First-principles data

Crystal	Space group	experimental value	Method	Result
BiGaSe3	Ama2	-	r2SCAN+rVV10	crystallographic density Dx 5.90 g/cm^3; decomposition energy (negative if stable) 35 meV per atom; atomisation energy per atom 3.25 eV atom⁻¹
NaCa3La3Cd6As6Se5	P3m1	-	DFT-r2SCAN	crystallographic density Dx 5.32 g/cm^3; decomposition energy (negative if stable) 49 meV per atom; atomisation energy per atom 3.58 eV atom⁻¹
KCoO2	P63/mmc	KCoO2 (tetragonal, P4/nmm): density 3.65 g/cm³ (powder, directly measured, not X-ray density)	DFT-r2SCAN	crystallographic density Dx 4.92 g/cm^3; decomposition energy (negative if stable) 60 meV per atom; atomisation energy per atom 4.23 eV atom⁻¹
Bi16HgZr15O56	P1	-	DFT-r2SCAN	crystallographic density Dx 7.33 g/cm^3; decomposition energy (negative if stable) 47 meV per atom; atomisation energy per atom 5.66 eV atom⁻¹
AcCuSb2	I4/mmm	-	DFT-PBEsol	crystallographic density Dx 8.61 g/cm^3; DOS at EF 0.31 per eV per atom
LiNi8Ga3O16	Pm	-	r2SCAN+U	crystallographic density Dx 5.76 g/cm^3; decomposition energy (negative if stable) 39 meV per atom; DOS at EF 0.12 per eV per atom
SbB3O6	P212121	-	r2SCAN+rVV10	crystallographic density Dx 3.15 g/cm^3; decomposition energy (negative if stable) 70 meV per atom; atomisation energy per atom 6.13 eV atom⁻¹
Cs6Sc8O15	C2/m	-	DFT (LDA)	crystallographic density Dx 5.07 g/cm^3; decomposition energy (negative if stable) 35 meV per atom
BaAl4	I4/mmm	density 3.54 g/cm³ (X-ray density)	DFT-r2SCAN	crystallographic density Dx 3.45 g/cm^3; decomposition energy (negative if stable) -106 meV per atom; atomisation energy per atom 3.56 eV atom⁻¹; DOS at EF 0.23 per eV per atom
KMg2ScO4	P2/m	-	r2SCAN+rVV10	crystallographic density Dx 3.60 g/cm^3; decomposition energy (negative if stable) 61 meV per atom; atomisation energy per atom 5.52 eV atom⁻¹
ThCoNiH2	P63/mmc	-	DFT-r2SCAN	crystallographic density Dx 9.95 g/cm^3; decomposition energy (negative if stable) 85 meV per atom; atomisation energy per atom 4.33 eV atom⁻¹; DOS at EF 0.27 per eV per atom
Fe2Co3NiGaSi	Pmn21	-	DFT-r2SCAN	crystallographic density Dx 8.14 g/cm^3; decomposition energy (negative if stable) 39 meV per atom; atomisation energy per atom 4.79 eV atom⁻¹; DOS at EF 0.46 per eV per atom